First-principles data

crystal & case & method & remark & result \\
\hline
Ge dangling bond (backed by two Si and one Ge) with added OH near the interface of SiO2 on relaxed Si0.5Ge0.5(001) & 0.5 Å from interface 2 on the Si$_{0.5}$Ge$_{0.5}$ side & r2SCAN & one site in one model; a metastable level in HSE06; a lower structure may be missing; the passivant doesn't stay bonded at the defect; the defect moves or rebonds away from this site; its rebonding leaves an atom further out short of a bond; its depth differs with its charge; the same calculation in HSE06 missed its lab check & E$_{t}$ − E$_{v}$ (-1/-2), Si$_{0.5}$Ge$_{0.5}$ 0.58 eV \\
P on Si's site with added H near the interface of pseudomorphic Si0.5Ge0.5 on Si(001) & Si side of interface 1, d = 3.4 Å & r2SCAN & one site in one model; one charge is only metastable; the passivant doesn't stay bonded at the defect; the same calculation in HSE06 missed its lab check & E$_{t}$ − E$_{v}$ (+2/+1), Si$_{0.5}$Ge$_{0.5}$ -0.29 eV \\